DFT results

Within rev-vdW-DF2, MoO2Br2 adsorbed on the Mo(321) surface precovered with 16.2 × 10^14 B atoms/cm² (simulation cell of 1.11 nm² in the surface plane) (remark: it may split as it lands; the search may have missed a lower arrangement of the layer) is found to have a max. Mo-O bond length (adsorbate) of 1.93 Å.